First-principles data

When trigonal InGaAsSb (space group P3m1) is calculated with DFT (PBE), the volume is 29.8 Å³/atom.
We ran DFT (PBEsol) on orthorhombic FeCoPt (space group Imm2) and found that its energy of formation is -0.07 eV/atom.
We ran HSEsol on orthorhombic AlB2As3 (space group Amm2) and found that its calculated band gap is 1.17 eV.
We ran PET-OMAD-S (machine-learned potential) on trigonal In2Ga3BN6 (space group P3m1) (remark: without LO-TO splitting) and found that its top optical phonon is 1099 cm-1.